Simulation summary

Formula, Symmetry, Case, Theory, Number of surviving C vacancies, Number of surviving Si vacancies, "Residual misplaced atom count (interstitial, shifted or anti-site)", Number of same-species replacements, Final PKA displacement [Å]
SiC, P63mc, "recoiling Si atom, 4H polytype, on one of the polytype's inequivalent sites, bonded to 4 C, 192-atom cell at 0 K, kicked about 3° off the line of one of its bonds, towards that neighbour, 3° from pointing at a bonded neighbour, 109° from the c axis, on a line that passes 0.1 Å from the C atom 1.9 Å ahead, one trajectory after a recoil of 24.8 eV", r2SCAN molecular dynamics, 1, 0.00, 2, 0.00, 0.2